DFT results

With HSE06 on r2SCAN geometries, we obtain for a Zn atom (neighbours O at 1.91, 1.96, 2.00 and 2.29 Å; nearest metal Zn at 2.97 Å; 1.93 Å from the defect) at an O vacancy (charge +2; the missing O was bonded to 1 Ga and 2 Zn; nearest metals Zn at 1.9 Å, Zn at 2.0 Å, Ga at 2.2 Å, Zn at 3.3 Å and Ga at 3.5 Å) in low-density a-InGaZnO₄ model with ρ = 5.24 g·cm⁻³ (remark: such values missed their lab check; a learned potential made the glass) a ⁶⁷Zn quadrupolar coupling constant C_Q of 22.4 MHz and a η (EFG) of 0.25.